[DFT-PBEsol] Ru_Si substitutional defect at the Σ9 (221)/[1-10] symmetric tilt GB in fluorite CoSi2, 0.79 solute atoms per nm² (remark: not checked against measurements): E_seg at the most stable site vs. the same site type in bulk CoSi2 (negative if bound) = -1.41 eV